First-principles data

When Feᵢ in C (carbon) (Fd3̄m) (charge state +2, free-carrier scattering neglected) is calculated with PBEsol (partly with r²SCAN force constants) + T-matrix and Boltzmann transport (remark: the same calculation in r2SCAN missed its lab check on dopants that give free carriers; from a small supercell, whose images affect the defect strongly), the critical defect density nc for a 10% loss of lattice thermal conductivity (LTC) at 300 K is 7.7e+17 per cm³ and the critical defect density nc for a 50% loss of lattice thermal conductivity (LTC) at 300 K is 9.8e+18 per cm³.
When Bᵢ in hexagonal gallium(III) nitride (+1 charge state, excluding phonon scattering by free carriers, isotropic average) is calculated with PBEsol (partly with r²SCAN force constants) + T-matrix and Boltzmann transport (remark: the same calculation in r2SCAN missed its lab check on dopants that give free carriers; the defect's scattering is probably a little low), the critical defect density nc for a 10% loss of lattice thermal conductivity (LTC) at 300 K is 6.8e+18 per cm³ and the critical defect density nc for a 50% loss of lattice thermal conductivity (LTC) at 300 K is 9.6e+19 per cm³.
We ran r²SCAN + T-matrix and Boltzmann transport on Si_Se in sphalerite zinc(II) selenide (uncharged, 2 unpaired e⁻) (remark: this method missed its lab check; leaves out scattering by the defect's spin or reorientation; rough, as its electronic state depends on the k-points) and found that its critical defect density nc for a 10% loss of lattice thermal conductivity (LTC) at 300 K is 4.4e+18 per cm³ and its critical defect density nc for a 50% loss of lattice thermal conductivity (LTC) at 300 K is 1e+20 per cm³.
We ran PBEsol (partly with r²SCAN force constants) + T-matrix and Boltzmann transport on Br_O in beta-gallia (C2/m) (threefold-coordinated O site with two octahedral Ga neighbors, charge state +1, free-carrier scattering neglected, directionally averaged) (remark: the same calculation in r2SCAN missed its lab check on dopants that give free carriers; the defect's scattering is probably a little low) and found that its critical defect density nc for a 10% loss of lattice thermal conductivity (LTC) at 300 K is 4.3e+19 per cm³ and its critical defect density nc for a 50% loss of lattice thermal conductivity (LTC) at 300 K is 7.8e+20 per cm³.